Sc3Co7Al2 [R-3m] was studied in r2SCAN, where its smallest cobalt–cobalt separation d_min equals 2.37 Å, its Co–Al nearest-neighbor distance equals 2.43 Å, its Sc–Co nearest-neighbor distance equals 2.80 Å and its Sc–Al nearest-neighbor distance equals 2.88 Å.
SrZr(PO4)2 [P-3m1] was studied in r2SCAN, where its P–O nearest-neighbor distance equals 1.50 Å, its Zr–O nearest-neighbor distance equals 2.07 Å and its Sr–O nearest-neighbor distance equals 2.73 Å.
LaCo3Cu2 [P6/mmm] was studied in r2SCAN, where its smallest cobalt–cobalt separation d_min equals 2.50 Å, its Co–Cu nearest-neighbor distance equals 2.52 Å and its La–Cu nearest-neighbor distance equals 2.89 Å.
Within r2SCAN, La2Pd5Zn5 [Pmmm] is found to have a Pd–Zn nearest-neighbor distance of 2.61 Å and a La–Pd nearest-neighbor distance of 2.99 Å.
Mg4ZrAg [P4/mmm] was studied in r2SCAN, where its Mg–Ag nearest-neighbor distance equals 2.84 Å, its smallest magnesium–magnesium separation d_min equals 3.09 Å and its Mg–Zr nearest-neighbor distance equals 3.12 Å.
EuHgPb [P6_3mc] was studied in r2SCAN, where its Hg–Pb nearest-neighbor distance equals 3.00 Å and its Eu–Hg nearest-neighbor distance equals 3.27 Å.
Within r2SCAN, FeRh2Ir5 [I4/mmm] is found to have a Fe–Ir nearest-neighbor distance of 2.69 Å, a smallest iridium–iridium separation d_min of 2.69 Å and a smallest rhodium–rhodium separation d_min of 2.69 Å.
Sc2Nb3Ge4 [P21/c] was studied in r2SCAN, where its smallest germanium–germanium separation d_min equals 2.57 Å, its Nb–Ge nearest-neighbor distance equals 2.59 Å and its Sc–Ge nearest-neighbor distance equals 2.75 Å.
Within r2SCAN+rVV10, Sr4PBr5 [C2/m] is found to have a Sr–P nearest-neighbor distance of 3.01 Å and a Sr–Br nearest-neighbor distance of 3.02 Å.
Within r2SCAN+rVV10, C11H12O2 [P-1] is found to have a H–O nearest-neighbor distance of 1.01 Å, a C–H nearest-neighbor distance of 1.08 Å, a C–O nearest-neighbor distance of 1.24 Å and a smallest carbon–carbon separation d_min of 1.38 Å.
Pt8Zn2Al [C2/m] was studied in r2SCAN, where its Pt–Zn nearest-neighbor distance equals 2.63 Å and its Pt–Al nearest-neighbor distance equals 2.64 Å.
Within r2SCAN, La5In2Bi [I4/mcm] is found to have a smallest indium–indium separation d_min of 3.24 Å, a La–In nearest-neighbor distance of 3.30 Å and a La–Bi nearest-neighbor distance of 3.44 Å.
Within r2SCAN, La2TaIr4Si3 [P-4m2] is found to have an Ir–Si nearest-neighbor distance of 2.45 Å, a Ta–Ir nearest-neighbor distance of 2.54 Å and a La–Ir nearest-neighbor distance of 3.21 Å.
Within r2SCAN, Ca4O(PO4)2 [P21] is found to have a P–O nearest-neighbor distance of 1.52 Å and a Ca–O nearest-neighbor distance of 2.13 Å.
Within r2SCAN+rVV10, NpI2Br [C2/m] is found to have a Np–Br nearest-neighbor distance of 2.88 Å and a Np–I nearest-neighbor distance of 3.12 Å.
Ag2CuP2O7 [C2/c] was studied in r2SCAN+U, where its P–O nearest-neighbor distance equals 1.50 Å, its Cu–O nearest-neighbor distance equals 1.93 Å and its Ag–O nearest-neighbor distance equals 2.30 Å.
Within r2SCAN, Rb2KHg3F12 [C2/m] is found to have a Hg–F nearest-neighbor distance of 2.02 Å, a K–F nearest-neighbor distance of 2.62 Å and a Rb–F nearest-neighbor distance of 2.89 Å.
Y4AsTe2Se [P2/m] was studied in r2SCAN+rVV10, where its Y–As nearest-neighbor distance equals 2.81 Å, its Y–Se nearest-neighbor distance equals 2.87 Å and its Y–Te nearest-neighbor distance equals 3.10 Å.
Tl3NdY2Se6 [C2/m] was studied in r2SCAN+rVV10, where its Y–Se nearest-neighbor distance equals 2.87 Å, its Nd–Se nearest-neighbor distance equals 2.95 Å and its Tl–Se nearest-neighbor distance equals 3.26 Å.
SrCaCu(PO4)2 [P-1] was studied in r2SCAN, where its P–O nearest-neighbor distance equals 1.51 Å, its Cu–O nearest-neighbor distance equals 1.92 Å, its Ca–O nearest-neighbor distance equals 2.27 Å and its Sr–O nearest-neighbor distance equals 2.50 Å.
Y2IrSi2 [P4/mbm] was studied in r2SCAN, where its smallest silicon–silicon separation d_min equals 2.45 Å, its Ir–Si nearest-neighbor distance equals 2.53 Å and its Y–Si nearest-neighbor distance equals 2.84 Å.
YPd2Zn9 [I4_1/amd] was studied in r2SCAN, where its smallest zinc–zinc separation d_min equals 2.52 Å, its Pd–Zn nearest-neighbor distance equals 2.59 Å and its Y–Zn nearest-neighbor distance equals 3.24 Å.
Within r2SCAN, Pt3Zn2 [P4/mmm] is found to have a Pt–Zn nearest-neighbor distance of 2.63 Å and a smallest platinum–platinum separation d_min of 2.82 Å.
Within r2SCAN+rVV10, Na3Sc2PaTe6 [C2/m] is found to have a Sc–Te nearest-neighbor distance of 2.97 Å, a Pa–Te nearest-neighbor distance of 3.09 Å and a Na–Te nearest-neighbor distance of 3.11 Å.